Simulation summary

a dangling bond on a Ge atom bound to three Si atoms in the vicinity of the unstrained Si0.75Ge0.25(001)–SiO2 interface (z = 0.6 Å into Si0.75Ge0.25, with z = 0 at interface 2) was studied in HSE06 (remark: one site in one model; this method failed its lab check on Si and SiC), where its thermodynamic charge transition level ε(0/-1) referenced to the Si0.75Ge0.25 valence band maximum equals 0.70 eV.
Within HSE06, a Si vacancy near the interface of pseudomorphic Si0.75Ge0.25 on Si(001) (2.0 Å into the Si from interface 1, Si coordination 4) (remark: one site in one model; one charge is only metastable; a nearby site is lower; a lower state of another sort isn't counted; this method missed its lab check) is found to have a thermodynamic charge transition level ε(+2/+1) referenced to the Si0.75Ge0.25 valence band maximum of -0.24 eV, an EC − Et (+2/+1, Si0.75Ge0.25) of 1.15 eV, an ε(+2/+1) − E_VBM, Si of 0.02 eV, a depth of the (+2/+1) transition level below the Si conduction band edge of 1.10 eV, a thermodynamic charge transition level ε(+1/0) referenced to the Si0.75Ge0.25 valence band maximum of -0.12 eV and an EC − Et (+1/0, Si0.75Ge0.25) of 1.03 eV.
Within TASK, a Si vacancy with added 3 H near the interface of HfO2/SiO2 on Si0.75Ge0.25(001) strained to Si (3.1 Å deep in Si0.75Ge0.25, from interface 1 at its top (001) face bordering SiO2) (remark: one site in one model; the same calculation in HSE06 missed its lab check) is found to have a thermodynamic charge transition level ε(0/-1) referenced to the Si0.75Ge0.25 valence band maximum of 0.66 eV.